Simulation summary

- gas-phase reaction [Al(OtBu)3]2 → 2 Al(OtBu)3: ωB97M-V//PBE0-D3(BJ) (remark: not checked against measurements) ΔH_diss at 298 K 289.0 kJ mol⁻¹, reaction free energy at 298 K and 1 bar 219 kJ mol⁻¹, reaction free energy at 500 K and 1 bar 173 kJ mol⁻¹, reaction free energy at 700 K and 1 bar 128 kJ mol⁻¹
- oxygen vacancy near the a-HfO2/a-In2O3 interface, 2.0 Å into the amorphous HfO2 from interface 1, total charge 0, reaction: the O vacancy + H2 → 2 H on its cations: r2SCAN (remark: one path at one site in one model; the H2 is bound to the site; a lower spin state wasn't relaxed; only H's modes are counted; not checked against measurements) ΔZPE of the forward barrier for H -0.105 eV, zero-point correction to the forward migration or reaction barrier for ²H -0.074 eV, ΔE_ZPE,rev (H) -0.055 eV, zero-point correction to the reverse barrier with deuterium -0.039 eV, zero-point energy of the products minus that of the reactants, with hydrogen -0.050 eV, ZPE(final state) − ZPE(initial state), D isotope -0.035 eV
- GaN, layered hexagonal, buckling suppressed by constraint, cation-site dopants Mg (16.7%) and Ti (16.7%), cell and ions relaxed to zero stress, single Ga32Mg8Ti8N48 SQS cell: LDA (remark: not checked against measurements) a-axis length 3.356 Å, cell parameter c 4.465 Å
- gas-phase ligand exchange between SnCl4 and Si2H6 to form SnHCl3 and SiH3SiH2Cl: r2SCAN-D4//ωB97X-D3(BJ) (remark: not checked against measurements) enthalpy of the singlet transition state relative to the separated reactants at 298 K 112.7 kJ mol⁻¹